Simulation summary

According to PBEsol, In2Zr4N (101) (space group I41/amd, #141) (film thickness 8.7 Å) has a WF of 3.41 eV.